Simulation summary

We ran DD-PBE0 on HSE06 geometries on substitutional carbon on the nitrogen site adjacent to substitutional sulfur on the nitrogen site in AlN (charge +1, spin 1/2, about Cs symmetry, nucleus: Al with 3 N at 1.85 to 1.86 Å and 1 S at 2.21 Å, 3.15 Å from the atom with the most spin) (remark: the isotropic part lacks core polarization) and found that its a_iso(²⁷Al) is 6.14 MHz and its axial part b of the aluminum-27 hyperfine interaction (A∥ = A_iso + 2b) is 0.58 MHz.